DFT results

compound & case & theory & remark & Arrhenius activation energy of the surface reaction starting from the adsorbed state at 250 °C [eV] & common logarithm of the forward reaction rate coefficient (per second, from the adsorbed state) at 250 °C & log10 of the backward rate constant (s⁻¹) at 250 °C & log10(r$_{fwd}$ / s⁻¹) per site at 250 °C, reverse reaction neglected \\
\hline
dried amorphous SiO$_{2}$ surface exposing strained Si sites (free OH density 1.4 nm⁻²) & reaction O-H* + Ru(tmm)(CO)3 → O-Ru(CO)3(tmm·H)* (Ru(tmm)(CO)3 = tricarbonyl(trimethylenemethane)ruthenium) at a full inhibitor layer of aniline (bound by aniline → C6H6N* + H*; 1.4 per nm²), cell footprint 1.45 nm², gas pressure set to 10 Pa & transition-state theory on rev-vdW-DF2//r²SCAN+rVV10 & not checked against measurements; a higher saddle may lie on the way; an unconfirmed saddle; one patch of a glass that a learned potential made; the slab has a lower form; with estimated vibrations & 1.10 & 1.9 & 3.7 & -6.7 \\